Calculated properties

a-SiO2 with a surface OH coverage of 4.1 per nm², bis(2,4-dimethylpentadienyl)ruthenium adsorbed on a full inhibitor layer of bis(dimethylamino)dimethylsilane (bound by SiMe2(NMe2)2 + H* → SiC4H12N* + C2H7N; 2.1 per nm²), less one molecule per cell,, surface cell area 1.45 nm²
functional: transition-state theory on HSE06-D3(BJ)//r2SCAN+rVV10
remark: not checked against measurements; one patch of a glass that a learned potential made; the reference layer relaxed to a lower form; the slab has a lower form; with estimated vibrations
Arrhenius activation energy of molecular desorption at 250 °C: 0.75 eV
base-10 logarithm of the rate constant for desorption of the intact molecule in s⁻¹ at 150 °C: 10.0
base-10 logarithm of the rate constant for desorption of the intact molecule in s⁻¹ at 250 °C: 11.8
base-10 logarithm of the rate constant for desorption of the intact molecule in s⁻¹ at 350 °C: 12.9